* otherwise H-covered Si(110), band of the scissor of BH2 bonded to Si (one mode per cell) at the reacting site after the step BH3(g) → BH2* + H* (at two bonded surface atoms (bare Si and bare Si)), 1.3 nm² cell: PBEsol (remark: not checked against measurements; the product may have lower forms) out-of-plane IR intensity per cell 6.9 km/mol